First-principles data

formula, system, functional, remark, "integrated IR absorption intensity per cell, polarised along the surface normal [km/mol]"
(101) facet of SiO2 (α-cristobalite) terminated by NH2 at an areal density of 4.9 nm⁻², "band of the antisymmetric N-H stretch of weakly hydrogen-bonded NH2 bonded to Si (3 modes per cell) at the reacting site before the step N-H* + Hf(NEtMe)4 → N-Hf(NEtMe)3* + HNEtMe, slab model with a cell area of 1.6 nm²", DFT (PBEsol), not checked against measurements; one of several forms of this termination, 22
otherwise H-terminated Si(110), "band of the Si-H stretch of SiH bonded to Si (one mode per cell) at the reacting site after the step SiH2Cl* → SiH* + HCl(g) (at two bonded surface atoms (Si-SiH2Cl and Si-H)), slab model with a cell area of 1.3 nm²", rev-vdW-DF2, not checked against measurements; the product may have lower forms, 6.6
β-Si3N4(0001) with surface densities of 6.0 nm⁻² for NH2 and 6.0 nm⁻² for NH, "band of the N-H stretch of NH bonded to two Si (one mode per cell) at the reacting site after the step N-HfCl3* + NH3 → N-HfCl2(NH2)* + HCl (earlier: HfCl4 binds at N-H and loses Cl as HCl), slab model with a cell area of 1.5 nm²", rev-vdW-DF2, not checked against measurements; the product may have lower forms, 12